Task: estimate the GGA-PBE result for AlOBr (Pca21).
Answer: average volume per atom 22.8 Å³/atom

Task: estimate the r²SCAN result for EuMnB4 (Cmmm).
Answer: average volume per atom 10.1 Å³/atom